{"formula": "nickel zinc oxide NiZnO2", "sg": "Cm, No. 8", "xc": "DFT-PBE", "remark": "doubtful: it includes the strain energy of another functional's geometry", "E_form [eV per atom]": -0.97}
{"formula": "ordered Ba0.5Sr0.5HfO3", "sg": "P4/mmm, No. 123", "xc": "vdW-DF-cx", "remark": "doubtful: it includes the strain energy of another functional's geometry", "E_form [eV per atom]": -3.67}
{"formula": "HfHgNSb", "sg": "P3m1, No. 156", "xc": "DFT-PBE", "E_form [eV per atom]": 0.22}
{"formula": "CaPbSn2O6", "sg": "P4/mmm", "xc": "DFT-PBE", "E_form [eV per atom]": -1.68}
{"formula": "yttrium lutetium oxide YLuO3", "sg": "R3c, No. 161", "xc": "DFT-PBE", "remark": "doubtful: it includes the strain energy of another functional's geometry", "E_form [eV per atom]": -3.61}
{"formula": "Ge3Si", "sg": "R3m", "xc": "optB86b-vdW", "E_form [eV per atom]": 0.02}
{"formula": "NbRu intermetallic", "sg": "P63/mmc, No. 194", "xc": "DFT-PBEsol", "E_form [eV per atom]": 0.21}
{"formula": "ordered Zr0.5Ti0.5C", "sg": "R-3m, No. 166", "xc": "PET-OMAD-S (machine-learned potential)", "E_form [eV per atom]": -0.88}